Within DFT (PBE), 2H-silicon carbide (biaxially strained by +1% in the (0001) plane) is found to have a calculated bandgap of 2.42 eV. In the lab, unstrained SiC (2H, P63mc) shows a band gap of 3.3 eV. Within RPBE, HfTi2CN2 [No. 139] is found to have a calculated bandgap of 0.00 eV. Within DFT (PBEsol), Zr3N4 [I-43d] is found to have a V/N of 15.4 Å^3/atom. Zr2HfSiO8 [No. 47] (under an applied pressure of 7.5 GPa) was studied in DFT (PBEsol), where its calculated lowest direct bandgap equals 1.726 eV. Within MACE-MPA-0+D3(BJ) (machine-learned potential), Ge3Si3N8 [No. 146] (biaxially strained by -4.5% in the (0001) plane) is found to have a V/N of 9.9 Å^3/atom. Ge3C [No. 164] was studied in DFT-LDA, where its unit-cell edge length a equals 3.698 Å, its c lattice constant equals 12.06 Å, its D_calc equals 5.346 g/cc and its average nearest-neighbor distance ⟨dNN⟩ equals 2.149 Å. Within r2SCAN meta-GGA, In3GaN4 [No. 6] is found to have a calculated lowest direct bandgap of 0.346 eV. Au2Al5 [I4/mmm] (at 8 GPa) was studied in SevenNet-l3i5 (machine-learned potential), where its V/N equals 15.6 Å^3/atom. hexagonal barium titanium sulfide [No. 194] ([1-100] axis strained uniaxially by +1%) was studied in DFT (PBE), where its average strain perpendicular to the loading direction equals -0.235 %. Ga2AlB3P6 [P3m1] was studied in DFT (PBE), where its electronic density of states near the Fermi level (within about 0.4 eV) equals 0.266 states/eV per atom. lacunar spinel AlMo4S8 [No. 216] (under an applied pressure of 1.5 GPa) was studied in DFT (PBEsol) (remark: doubtful: the smearing may have much effect on the result), where its DOS spin polarization near EF equals -3.93 % and its maximum site-projected spin moment equals 0.074 Bohr magnetons. Within PET-OMat-S+D3(BJ) (machine-learned potential), Al2PAs [R3m] (remark: without LO-TO splitting) is found to have a highest phonon wavenumber at q = 0 (without LO–TO splitting) of 425 cm-1. Within DFT (PBEsol), Ni2MgO3 [No. 164] (biaxially strained by -1% in the (0001) plane) is found to have a net spin moment of 0.67 Bohr magnetons per atom. Within DFT-LDA, Ga2TaScAs2 [No. 22] is found to have a formation enthalpy of -0.46 eV per atom. low quartz (silica) was studied in DFT (PBE), where its conduction-band effective mass equals 0.51 m_0. When SiO2 (amorphous) is measured, the electron mass is 0.5 m_e (film, tunnelling effective mass, thermally grown thin oxide, Fowler-Nordheim tunnelling). Within DFT (PBE), ScKBr4 [No. 65] is found to have a hole effective mass (harmonic mean over directions) of 2.679 m_0. Hf2PbCaO6 [No. 123] was studied in DFT (PBE) (remark: doubtful), where its conduction-band effective mass equals 0.71 m_0. Sc3In2N5 [R-3m] was studied in DFT (PBE), where its hole effective mass (harmonic mean over directions) equals 0.408 m_0. SnSi4Ge5 [R3m] (-1% biaxial strain in the (11-20) plane) was studied in MACE-MPA-0 (machine-learned potential), where its strain energy per atom equals 2.119 meV atom⁻¹ and its average in-plane stress (σxx + σyy)/2 (tensile > 0) equals -1.484 GPa. In2AuBi [F-43m] was studied in r2SCAN meta-GGA, where its formation enthalpy equals 0.09 eV per atom. GeSn2N4 [No. 6] was studied in PET-MAD-S 1.6 (machine-learned potential), where its V/N equals 15.1 Å^3/atom. AlGa3N3P [No. 156] (+3% [11-20]/[1-100] shear strain) was studied in DFT (PBEsol), where its average nearest-neighbor distance ⟨dNN⟩ equals 1.978 Å, its minimum first-shell coordination distance d_min of Ga equals 1.950 Å and its longest center-to-vertex distance in the Ga coordination polyhedron equals 2.214 Å. CuPt-ordered In2SbAs (biaxially strained by -1.2% in the (0001) plane) was studied in DFT (PBEsol), where its strain perpendicular to the (0001) plane equals 0.758 %. Within r2SCAN meta-GGA, Sn4Au2NiCo [No. 10] is found to have a V/N of 19.4 Å^3/atom.